1. Ge2RhZn2 (C2/m, monoclinic): r²SCAN absorption cross section per unit volume of a small sphere in water from 400 to 700 nm 12 μm²/μm³, absorption cross section per unit volume of a small sphere in water from 700 to 1350 nm 3.4 μm²/μm³
2. C4Nb4Ta (I4/m, tetragonal): r²SCAN absorption cross section per unit volume of a small sphere in water from 400 to 700 nm 13 μm²/μm³, absorption cross section per unit volume of a small sphere in water from 700 to 1350 nm 4.4 μm²/μm³
3. CoInSc2 (P4/mmm, tetragonal): r²SCAN absorption cross section per unit volume of a small sphere in water from 400 to 700 nm 11 μm²/μm³, absorption cross section per unit volume of a small sphere in water from 700 to 1350 nm 7.3 μm²/μm³
4. Ba2Si5Sr2Zn3 (P-6m2, hexagonal): r²SCAN absorption cross section per unit volume of a small sphere in water from 400 to 700 nm 16 μm²/μm³, absorption cross section per unit volume of a small sphere in water from 700 to 1350 nm 6.1 μm²/μm³